Simulation summary

When a Ce-for-La substitution in La2Rh2In (P4/mbm) (1 out of 12) is calculated with PBEsol, the ΔE_sub is -0.14 eV. We ran PBEsol on ZrRuPdGa (I-4m2) and found that its N(E) within ~0.2 eV of EF is 0.301 states/eV per atom, its average Fermi velocity is 6.351 10⁵ m/s, its isotropic shear modulus μ (Hill approximation) is 65.27 GPa, its Hill-averaged Young's modulus is 175.7 GPa, its elastic stiffness coefficient c11 is 236.5 GPa and its elastic stiffness coefficient c12 is 168.5 GPa. We ran PBEsol on BaSrCdAs2 (Cmc2_1) and found that its CBM effective mass is 0.11 m₀. When the (0 1 0) face of SrLaCuSe3 (P2_1/m) (10.3 Å thick layer) is calculated with r2SCAN, the specific surface energy is 0.73 J m-2. We ran r2SCAN on the (110) surface of ScPd2Pb (Fm-3m) (9.3 Å film) and found that its N(E) within ~0.2 eV of EF is 0.568 states/eV per atom. When Ag2GeSiS4 (Pmn2_1) is calculated with r2SCAN, the CBM effective mass is 0.64 m₀. We ran GAM on A15 Cr3Rh (Pm-3n) and found that its N(E) within ~0.4 eV of EF is 1.487 states/eV per atom. Experiment gives undoped ZnSe0.5Te0.5 (alloy, F-43m) a band gap of 2.12 eV. When a Sb-for-Se substitution in ordered ZnSe0.5Te0.5 (P-4m2) (1 out of 8) is calculated with r2SCAN, the calculated widest band gap in the vicinity of the Fermi level is 1.210 eV and the calculated electronic gap between occupied and empty levels is 0.000 eV. In the lab, undoped Zn0.5Mg0.5Ga2O4 (alloy, spinel, Fd-3m) shows an optical gap of 4.75 eV (single crystal, optical absorption). We ran HSE06 on a Si-for-Ga substitution (4-fold site) in MgZnGa4O8 (C2/m) (1 out of 8) and found that its calculated widest band gap in the vicinity of the Fermi level is 3.154 eV and its calculated electronic gap between occupied and empty levels is 0.000 eV. We ran SOGGA on the (0 1 0) face of Pd4CuSn (C2/m) (4.3 Å thick layer) and found that its WF is 4.66 eV. When a neutral Ag-on-Sb antisite defect in Ba3AgSb2O9 (P-3m1) (45-atom supercell, referenced to the pure elements) is calculated with r2SCAN+D4 (remark: doubtful: a missing or small moment may come from starting with too little spin, or none), the defect formation enthalpy ΔHf is 5.16 eV. We ran HSE06 on the (010) surface of SrPt2SnAs (P21/m) (4.5 Å film) (remark: doubtful: it includes the strain energy of another functional's geometry) and found that its specific surface energy is 0.68 J m-2. We ran r2SCAN on a Hg-for-Al substitution (next to 12 Al) in AgCu2Al4 (R-3m) (1 out of 16) and found that its a is 2.803 angstrom, its unit-cell edge length c is 46.41 angstrom, its average bond length at the dopant site (12 nearest neighbors) is 2.867 angstrom and its change in average atomic volume is 1.646 %. When Mg4Cd3Hg3S2Se8 (Pm) is calculated with r2SCAN, the V/N is 27.3 Å³ per atom. When a Mn-for-Pt substitution in B20 PtAl (with 12.5% manganese) is calculated with MS1, the N(E) within ~0.4 eV of EF is 0.241 states/eV per atom, the spin polarization ratio near the Fermi energy is -50.50 %, the total spin magnetic moment of the cell is 3.756 μB and the maximum atom-resolved spin moment is 3.591 μB. We ran r2SCAN on the (11-20) face of Ba2AgSi (R3m) (6.8 Å thick layer) and found that its mean nearest-neighbour distance is 2.915 angstrom, its extent of the slab's atomic coordinates along the surface normal is 4.646 angstrom and its smallest interatomic separation is 2.544 angstrom. We ran HSE03 on a neutral vacancy on the Rh sublattice in SrMgRh4 (F-43m) (simulation box of 24 atoms) and found that its N(E) within ~0.4 eV of EF is 0.606 states/eV per atom. We ran HSE06 on a neutral P-on-Al antisite defect in In2AlP3 (C222_1) (simulation box of 24 atoms) and found that its calculated widest band gap in the vicinity of the Fermi level is 0.718 eV and its calculated electronic gap between occupied and empty levels is 0.000 eV. When Ti5CuNi2 (I4/mmm) is calculated with EAM (force field), the isotropic shear modulus μ (Hill approximation) is 32.23 GPa, the Hill-averaged Young's modulus is 88.49 GPa, the maximum zone-centre phonon frequency ω_max of the modelled cell is 359.4 cm-1, the Poisson's ratio νH in the Hill approximation is 0.373, the longitudinal acoustic velocity (polycrystalline average) is 5.277 km s⁻¹ and the S-wave velocity of the polycrystalline material is 2.377 km s⁻¹. We ran HSE06 on Ca3Ag3AsSb2 (P-62m) (remark: doubtful: it includes the strain energy of another functional's geometry) and found that its formation energy per atom is -0.80 eV per atom. When the (0 1 0) face of Cr4N (Fdd2) (9.2 Å thick layer) is calculated with HISS, the WF is 3.55 eV. We ran HISS on the (11-20) face of YNi4Ga2Al (R-3m) (6.0 Å thick layer) and found that its calculated band gap Eg is 0.00 eV. We ran MS-B86bl on the (101) surface of MgTaN2 (I41/amd) (3.8 Å film) (remark: doubtful: it includes the strain energy of another functional's geometry) and found that its specific surface energy is 2.28 J m-2. We ran HSE06 on Y4Au5In (P4/mmm) and found that its calculated band gap Eg is 0.00 eV. We ran r2SCAN+SOC on the (11-20) face of La2RuSi (R3m) (4.2 Å thick layer) (remark: doubtful: it includes the strain energy of another functional's geometry) and found that its specific surface energy is 0.96 J m-2. We ran PBEsol on the (1 1 0) face of TiNi2Sn (Fm-3m) (4.3 Å thick layer) and found that its specific surface energy is 1.61 J m-2. We ran vdW-DF2 on a neutral vacancy on the Sc sublattice (next to 2 Al, 4 In and 6 Sc) in Sc5In2Al (I4/mmm) (32-atom supercell, referenced to the pure elements) (remark: doubtful: it includes the strain energy of another functional's geometry) and found that its defect formation enthalpy ΔHf is 0.85 eV. When InAl5As6 (Pm) is calculated with PET-MAD-S 1.6 (machine-learned potential), the V/N is 23.8 Å³ per atom. When NaLi3H12Si8O24 (P1) is calculated with r2SCAN, the maximum zone-centre phonon frequency ω_max of the modelled cell is 3642 cm-1 and the ΔE_mix vs. Fdd2 NaH3Si2O6 and Fdd2 LiH3Si2O6 is 0.482 meV per atom. We ran rVV10 on Hf2TiTe6 (R-3) and found that its N(E) within ~0.2 eV of EF is 0.444 states/eV per atom, its isotropic shear modulus μ (Hill approximation) is 18.92 GPa, its Hill-averaged Young's modulus is 47.01 GPa, its elastic stiffness coefficient c11 is 72.66 GPa, its elastic stiffness coefficient c12 is 17.01 GPa and its elastic stiffness coefficient c13 is 16.00 GPa. When WIrRh2 (Amm2) is calculated with r2SCAN, the N(E) within ~0.4 eV of EF is 0.647 states/eV per atom. When the (1 0 0) face of TiCoGeSi (Pmn2_1) (5.7 Å thick layer) is calculated with WC, the N(E) within ~0.2 eV of EF is 0.792 states/eV per atom.